First-principles data

[r2SCAN] Ge4 Mo1 W1 (space group #65), at p = 3 GPa (remark: without LO-TO splitting): maximum zone-center phonon frequency (no LO-TO splitting) = 275 cm^-1
[PET-OMat-S (machine-learned potential)] La4SnGe3 (space group Cm), -1% biaxial strain in the (010) plane (remark: without LO-TO splitting): maximum zone-center phonon frequency (no LO-TO splitting) = 164 cm^-1
[PBEsol] Hf1 Rh1 Si2 (space group #31) (remark: without LO-TO splitting): maximum zone-center phonon frequency (no LO-TO splitting) = 409 cm^-1
[r2SCAN] Ba2 Bi1 Sb2 (space group #71) (remark: without LO-TO splitting): maximum zone-center phonon frequency (no LO-TO splitting) = 122 cm^-1